DFT results

transition-state theory on HSE06-D3(BJ)//r2SCAN+rVV10 with a ωB97M-V cluster correction predicts that the etch step (*O)2SiF2 + HF(g) → (*O)SiF3 + *OH (HF breaking the Si-O back bond; once the site has reacted with 1 HF) on α-cristobalite SiO₂(101) with 4.9 NH₂ per 100 Å² (A_cell = 1.63 nm²) (remark: r2SCAN+rVV10 missed its lab check on barriers; the surface is metastable, as it has a lower form) has a log10(r/s⁻¹) for barrier crossing per vacant site from the gas at 1 Torr and 25 °C of -11.6, a log10(r/s⁻¹) for barrier crossing per vacant site from the gas at 1 Torr and 250 °C of -5.9, a log10(r/s⁻¹) for barrier crossing per vacant site from the gas at 1 Torr and 600 °C of -2.8, a log₁₀ of the surface reaction rate constant k (s⁻¹) from the adsorbed state at 25 °C of -10.7, a log₁₀ of the surface reaction rate constant k (s⁻¹) from the adsorbed state at 250 °C of -0.9 and a log₁₀ of the surface reaction rate constant k (s⁻¹) from the adsorbed state at 600 °C of 4.3.